Simulation summary

crystal	space group	method	result
LiSbS2	C2/c	DFT-HSE06	theoretical smallest direct gap 0.79 eV
LiLuO2	P3m1	DFT-HSE06	theoretical smallest direct gap 5.85 eV; calculated density 7.11 g/cc; formation energy with respect to competing phases 58 meV/atom